Simulation summary

GeSiCSn (Cm, monoclinic), +0.5% [001] uniaxial strain / PBE / lattice constant a 13.56 Å / lattice constant b 3.150 Å / lattice constant c 7.274 Å / density 5.089 g/cm³ / mean distance to the nearest neighbour 2.108 Å / shortest distance from Si to its first shell of neighbours 1.815 Å
rhombohedral barium titanium oxide (R3m, rhombohedral) / PBEsol (remark: doubtful) / hole mass (harmonic mean over directions) 1.616 m_e